Computed values

| compound | space group | theory | result |
|---|---|---|---|
| monoclinic Zn3Co2Y2 | C2/m | DFT-r2SCAN | log moment slope with log volume 1.44; hydrostatic bulk modulus 88.4 GPa |
| monoclinic TcPrBaN4 | P2_1/m | DFT-r2SCAN | hole mass (along b) 1.2 m_e; hole mass (at 10° from the normal to the ab plane) 7.4 m_e; hole mass (at 10° from a) 12 m_e |
| Cu2Co3O8 | P-1 | r²SCAN+U | volume 9.0 Å³/atom |
| Ba3Sr2CaTe6 | C2/m | DFT-HSE06 | computed least direct gap 2.43 eV; computed band gap with spin-orbit coupling 1.98 eV; computed least direct gap with spin-orbit coupling 2.16 eV |
| tetragonal Al7AgSr2 | P4mm | DFT-r2SCAN | plasma frequency 3.97 eV; rms Fermi velocity 7.64 ×10⁵ m/s; resistivity times mean free path 25.5 ×10⁻¹⁶ Ω m²; lowest plasma frequency 1.35 eV; highest plasma frequency 4.77 eV; resistivity times mean free path along best axis 18.0 ×10⁻¹⁶ Ω m² |
| BaAc2H8 | Immm | DFT-r2SCAN | electrons per atom (filled shells, H 1s) 1.2; band centre from the valence band top (filled shells, H 1s) -2.07 eV |
| half-Heusler BiCoHf | F-43m | DFT-r2SCAN | bulk modulus 136 GPa |
| rhombohedral PtNi2Si4 | R-3m | DFT-r2SCAN | interband ε2 (3 eV) 16; interband ε2 (5 eV) 10 |